Simulation summary

We ran constrained RPA (on r2SCAN's bands without spin) on O4RuSr in I4_1/a (bands: r2scan) and found that its Hubbard parameter U of the frontier d bands in the constrained random-phase approximation is 3.3 eV, its cRPA Hund's coupling J for the frontier d bands is 0.22 eV, its correlation strength U/W of the frontier d bands from constrained RPA is 4.07 and its energy needed to transfer an electron from one ion to another, normalized by its orbitals' broadening from hopping is 5.47.